First-principles data

formula; symmetry; case; theory; result
Cd2ZnTe3; Cc, No. 9; zinc vacancy (V_Zn), in the growth limit that most favours this defect; r2SCAN+rVV10 with HSE06 band edges; "formation energy with Fermi level at valence band top (charge +4) 2.75 eV; formation energy with Fermi level at valence band top (charge +3) 2.19 eV; formation energy with Fermi level at valence band top (charge +2) 2.02 eV; formation energy with Fermi level at valence band top (charge 0) 1.86 eV; formation energy with Fermi level at valence band top (charge -2) 2.57 eV"
Mg2SnS4; Pnma, No. 62; aluminum replacing magnesium (Al_Mg), 4a site, fractional coordinates 0, 0, 0, growth limit where the defect forms most readily; r2SCAN with HSE06 band edges; "formation energy with Fermi level at valence band top (charge +1) -1.23 eV; formation energy with Fermi level at valence band top (charge -1) 4.26 eV"
4H-SiC; -; tin replacing carbon (Sn_C), Wyckoff position 2b at (1/3, 2/3, 0.44); HSE06; "zero phonon line (electron capture at charge +1) 2.22 eV; relaxation energy (electron capture at charge +1) 0.39 eV; mean phonon energy (electron capture at charge +1) 83 meV; lower bound on the Huang Rhys factor (electron capture at charge +1) 4.7; classical barrier to nonradiative capture (electron capture at charge +1) 2.18 eV; emission peak if radiative (electron capture at charge +1) 1.84 eV"
Co2Al5; P63/mmc, No. 194; (10-11) face, Al-terminated, with Al and 2 Co beneath and, on the other side, Al-terminated, with 2 Co beneath; r2SCAN; "mean surface energy 1.93 J/m²; mean tensile surface stress averaged over directions 1.8 N/m"